Simulation summary

Within r²SCAN, SrNiRhGe$_{2}$ (space group I$\bar{4}$m2, No. 119) is found to have a resistivity times mean free path along worst axis of 18.7 ×10⁻¹⁶ Ω m².
Within r²SCAN, Ti$_{4}$Co$_{5}$Ga (space group P4/mmm, No. 123) is found to have a mean Bader charge (Ti) of 1.34 e, a mean Bader charge (Co) of -1.10 e and a mean Bader charge (Ga) of 0.12 e.
Within r²SCAN, Ir$_{4}$SnSi$_{3}$ (space group Pm, No. 6) is found to have a wavelength (dip in reflectance) of 720 nm and a reflectance (dip in reflectance) of 37 %.
Ca2InSn2 (space group P4/mbm) was studied in r²SCAN, where its field gradient Vzz (Ca) equals 1.33 ×10²¹ V/m², its field gradient's asymmetry (Ca) equals 0.68, its quadrupole coupling size (Ca) equals 1.32 MHz, its highest NQR line (Ca) equals 0.268 MHz, its field gradient Vzz (In) equals -2.64 ×10²¹ V/m² and its field gradient's asymmetry (In) equals 0.00.
Within r²SCAN, ScPdAu$_{4}$ (space group C2/m, No. 12) is found to have a unscreened plasma energy of free electrons of 4.45 eV, a least unscreened plasma energy over polarisations of 4.28 eV, a sunlight absorbed by an opaque piece of 42 %, a daylight through a 10 nm film of 26 %, a width of hyperbolic range of 0.00 eV and a mean interband ε2 from 800 to 2500 nm of 36.
Within r²SCAN, Ba$_{2}$SrTi$_{2}$O$_{7}$ (space group I4/mmm, No. 139) is found to have a mean electron mass of 0.70 electron masses.
KBaInF$_{6}$ (space group P$\bar{3}$1c, No. 163) was studied in r²SCAN, where its electron mass (in the ab plane) equals 0.63 m_e and its electron mass (along c) equals 0.59 m_e.
Within r²SCAN, BaLaPd$_{2}$Ga$_{2}$ (space group P$\bar{3}$m1, No. 164) is found to have a colour CIELAB (L*) of 80, a colour CIELAB (a*) of 4, a colour CIELAB (b*) of 24 and a colour CIELAB (C*) of 24.
Ge$_{3}$TeSe$_{2}$ (space group P2$_{1}$/m, No. 11) was studied in r2SCAN+rVV10 shifted to the HSE06 gap, where its refractive index at 589 nm (at 38° from a) equals 4.67, its refractive index at 589 nm (at 45° from c) equals 4.81 and its refractive index at 589 nm (along b) equals 5.13.
Within r2SCAN+U, FeNb$_{2}$O$_{6}$ (iron(II) niobate) (space group P4$_{2}$/mnm, No. 136) is found to have a field gradient Vzz (Fe) of 17.4 ×10²¹ V/m², a field gradient's asymmetry (Fe) of 0.33, a field gradient Vzz (Nb) of 2.21 ×10²¹ V/m², a field gradient's asymmetry (Nb) of 0.30, a quadrupole coupling size (Nb) of 17.1 MHz and a highest NQR line (Nb) of 2.83 MHz.
C$_{5}$H$_{13}$KN$_{2}$O$_{9}$P$_{2}$ (space group P$\bar{1}$, No. 2) was studied in r2SCAN+rVV10, where its elastic constant (C44) equals 12.4 GPa, its elastic constant (C55) equals 11.5 GPa, its elastic constant (C66) equals 11.5 GPa, its elastic constant (C14) equals -3.9 GPa, its elastic constant (C15) equals -3.7 GPa and its elastic constant (C16) equals 0.5 GPa.
NaCd$_{2}$AlSe$_{4}$ (space group I$\bar{4}$2m, No. 121) was studied in r2SCAN+rVV10, where its energy above hull equals 14 meV/atom, its cohesive energy equals 3.25 eV/atom and its density equals 4.51 g/cm³.
CaMgAg$_{2}$ (space group R$\bar{3}$m, No. 166) was studied in r²SCAN, where its resistivity times mean free path along worst axis equals 15.8 ×10⁻¹⁶ Ω m².
Ho$_{4}$Si$_{2}$O$_{7}$S$_{3}$ (space group I4$_{1}$/amd, No. 141) was studied in r²SCAN, where its electrons per atom (filled shells, Ho 5d) equals 1.4, its band centre from the valence band top (filled shells, Ho 5d) equals -4.07 eV, its electrons per atom (filled shells, Si 3p) equals 0.9, its band centre from the valence band top (filled shells, Si 3p) equals -6.43 eV, its electrons per atom (filled shells, O 2p) equals 5.0 and its band centre from the valence band top (filled shells, O 2p) equals -4.80 eV.
Within r²SCAN, SrAg$_{3}$In$_{3}$ (space group Pmmn, No. 59) is found to have a nearest neighbours (Ag–In) of 2.78 Å and a nearest neighbours (Sr–Ag) of 3.43 Å.
Within r²SCAN, ZnIn$_{7}$ (space group Fm$\bar{3}$m, No. 225) is found to have a reflectance (450 nm) of 91 %, a reflectance (550 nm) of 91 %, a reflectance (633 nm) of 90 % and a reflectance (650 nm) of 90 %.
Within r²SCAN, TiFe$_{4}$Pt (space group F$\bar{4}$3m, No. 216) is found to have a mean Bader charge (Ti) of 1.46 e, a mean Bader charge (Fe) of -0.06 e and a mean Bader charge (Pt) of -1.23 e.
CrSnO$_{4}$ (space group I$\bar{4}$m2, No. 119) was studied in r2SCAN+U, where its electrons per atom (filled shells, O 2p) equals 4.9 and its band centre from the Fermi level (filled shells, O 2p) equals -3.17 eV.
Y2Ag2USe6 (space group P-1) was studied in r2SCAN+rVV10, where its effective density of valence states at 300 K equals 2.6e+20 per cm³, its distance to the next valence band of its spin equals 0.01 eV and its distance to the valence top of the other spin equals 0.45 eV.
Within r²SCAN, RhPd$_{2}$Au (space group R$\bar{3}$m, No. 166) is found to have a shear modulus of 62.7 GPa, a Young's modulus of 169 GPa, a Poisson ratio of 0.35, a density of 13.8 g/cm³, a hydrostatic bulk modulus of 183 GPa and a universal anisotropy index of 0.67.
CaZnOS (space group Cmc21) was studied in r²SCAN, where its elastic constant (C44) equals 34.2 GPa, its elastic constant (C55) equals 29.7 GPa and its elastic constant (C66) equals 43.3 GPa.
Within r2SCAN+rVV10, Y$_{2}$SbS (space group R$\bar{3}$m, No. 166) is found to have a mean Bader charge (Y) of 1.73 e, a mean Bader charge (Sb) of -1.78 e and a mean Bader charge (S) of -1.67 e.
PaRuZn$_{2}$ (space group P2$_{1}$/m, No. 11) was studied in r²SCAN, where its interband ε2 (3 eV) equals 18 and its interband ε2 (5 eV) equals 11.
SrCa2Ga2Si2 (space group Immm) was studied in r²SCAN, where its shear modulus equals 42.6 GPa, its Young's modulus equals 101 GPa, its Poisson ratio equals 0.19, its density equals 3.51 g/cm³, its hydrostatic bulk modulus equals 53.2 GPa and its universal anisotropy index equals 0.14.
Within r²SCAN, Pt2ZnAl2 (space group P-3m1) is found to have a quadrupole coupling size (Al) of 8.42 MHz and a highest NQR line (Al) of 2.53 MHz.
Within r2SCAN+rVV10, Sr$_{4}$AuSb$_{2}$ (space group R$\bar{3}$m, No. 166) is found to have a nearest neighbours (Sr–Au) of 3.32 Å and a nearest neighbours (Sr–Sb) of 3.32 Å.
Within r²SCAN, NbPtCu$_{4}$ (space group F$\bar{4}$3m, No. 216) is found to have a reflectance (450 nm) of 50 %, a reflectance (550 nm) of 57 %, a reflectance (633 nm) of 53 % and a reflectance (650 nm) of 53 %.
Pt$_{2}$B (space group Pnma, No. 62) was studied in r²SCAN, where its electrons per atom (filled shells, Pt 5d) equals 8.9, its band centre from the Fermi level (filled shells, Pt 5d) equals -3.86 eV, its electrons per atom (filled shells, B 2p) equals 2.4 and its band centre from the Fermi level (filled shells, B 2p) equals -5.40 eV.
(H$_{3}$O)I·2H$_{2}$O (space group Cc, No. 9) was studied in r2SCAN+rVV10, where its energy of formation equals -0.92 eV per atom.
Within r²SCAN, Sr$_{3}$Mg$_{2}$Au$_{4}$ (space group C2/m, No. 12) is found to have a mean Bader basin volume (Sr) of 20.3 Å³, a mean Bader basin volume (Mg) of 8.9 Å³ and a mean Bader basin volume (Au) of 39.6 Å³.
Within r²SCAN, Y$_{3}$Si$_{2}$S$_{8}$At (space group C2/c, No. 15) is found to have an energy of formation of -1.59 eV per atom.
Within r²SCAN, Ba$_{3}$SnO$_{5}$ (space group I4/mcm, No. 140) is found to have a hole mass (in the ab plane) of 0.96 m_e.